Calculated properties

## interstitial O2 in amorphous Ga-Zn-O (Ga:Zn = 2:1), avg. of sites next to voids, EC − EF = 0, ref. O2(g)
DFT-HSE06 results
remark: a learned potential made the glass; not checked against measurements, and a related check on crystals missed; without dispersion
E_form, charge state 0: 0.72 eV
E_form, charge state -1: -0.28 eV
E_form, charge state -2: -1.13 eV

## gaseous Mo(CO)4(py), name: tetracarbonyl(pyridine)molybdenum
ωB97X-D3(BJ) results
smallest molybdenum–carbon internuclear separation (central atom to ligand): 1.920 Å
largest Mo–C separation between centre and ligand: 2.041 Å
Mo–N distance: 2.275 Å
smallest carbon–molybdenum–carbon angle: 87 degrees
largest C–Mo–C bond angle: 173 degrees
minimum C-Mo-N angle: 93 degrees

## bare InP(110), O atom (bonded to O, and to In of the surface) of intact adsorbed O2, coverage 0.68 per nm²
r2SCAN ΔSCF on r2SCAN+rVV10 geometries results
remark: not checked against measurements; a bond of the surface opens; less sure, as electrons probably drifted into a level that the hole pulls down
ΔEB(O 1s) relative to O bound to 2 H in H2O(g): -4.12 eV
final-state contribution to the O 1s core-level shift relative to O bonded to 2 H in gas-phase H2O: -5.79 eV

## a parallel bilayer of GaSe-type AlSe on ZrS2 in AbC AbbA stacking, sites lettered from the bottom, anions in capitals, strained to a common lattice
r2SCAN+rVV10 results
remark: not checked against measurements
valence band edge vs. the vacuum level above the top surface (at 0.28 of the way along Γ→K): -6.040 eV
projected weight of the highest-energy valence band state on layer 1 from the bottom: 10 %
projected weight of the highest-energy valence band state on layer 2 from the bottom: 90 %
CBM energy at the M point referenced to the top-surface vacuum level: -5.157 eV
layer 1 character of the conduction-band minimum (bottom layer = 1): 99 %
layer 2 character of the conduction-band minimum (bottom layer = 1): 1 %

## amorphous Ga-Zn oxide (Ga:Zn = 1:2), Ga atom (bonded to 5 O; to 4 O without the defect; 3.19 Å from the defect) at an O vacancy (charge 0; the missing O was bonded to 1 Ga and 3 Zn; nearest metals Zn at 1.4 Å, Zn at 1.8 Å, Zn at 1.8 Å, Ga at 3.2 Å and Zn at 3.2 Å)
DFT-r2SCAN results
remark: such values missed their lab check; a learned potential made the glass; includes a lasting rearrangement of the glass
⁷¹Ga quadrupolar coupling constant C_Q: 25.8 MHz
EFG asymmetry parameter η: 0.75

## F/Si(100)-(2×1) (1 ML, one F per dimer atom), Al atom (bonded to 2 C and Cl, and to F of the surface) of intact adsorbed AlMe2Cl, 0.85 nm⁻² coverage
r2SCAN ΔSCF on r2SCAN+rVV10 geometries results
remark: not checked against measurements; at best metastable, as a reacted form is lower
Al 2p3/2 XPS chemical shift vs. gas-phase Al(CH3)2Cl (its Al bonded to 2 C and Cl): -0.91 eV
ground-state (initial-state) contribution to the Al 2p3/2 CLS relative to Al bonded to 2 C and Cl in gas-phase AlMe2Cl: 0.53 eV
screening contribution to the Al 2p3/2 CLS relative to gas-phase DMACl (Al bonded to 2 C and Cl): -1.44 eV

## the aqueous cleavage of the Ge-Si bond of Ge(SiH3)3-SiH3 (a cluster model of SiGe) by HF2⁻ with NH4⁺, 3 further explicit waters, etchant at 1 mol/L, its parts already together, direct path with no adduct
ωB97M-V/C-PCM//B3LYP-D4 results
remark: this method missed its lab check; the change with temperature is unreliable; ωB97M-V's barriers for Ge and SiGe are far above those from measured etch rates
per-bond log10 TST rate (rate in s⁻¹) for 1 M preassociated etchant at T = 80 °C: -16.8

## the reaction TaF* → Ta* + F* on Si-terminated TaSi2(10-12) precovered with 3.9 Cl per nm², 1.53 nm² cell
harmonic transition-state theory on optB88-vdW//rev-vdW-DF2 results
remark: the same calculation in rev-vdW-DF2 missed its lab check on clean surfaces' barriers
log10 of the forward rate constant in s⁻¹ at 200 °C: -1.9
log10 of the forward rate constant in s⁻¹ at 300 °C: 0.6
log10 of the forward rate constant in s⁻¹ at 400 °C: 2.4